First-principles data

Compound  Symmetry  Functional  Result
TiMo<sub>6</sub>Cr  Cmmm  SevenNet-0 (machine-learned potential)  Hill-averaged shear modulus G<sub>H</sub> 28.20 GPa; isotropic Young's modulus in the Voigt–Reuss–Hill (VRH) scheme 81.19 GPa; ν (Hill average) 0.440; speed of sound (longitudinal, polycrystalline) 5.373 km/s; transverse acoustic velocity v<sub>T</sub> in polycrystalline form 1.763 km/s; elastic Debye temperature θ<sub>D</sub> 239.8 K
BaPdIrSi2  I-4m2  SCAN+rVV10  formation energy -0.8 eV/atom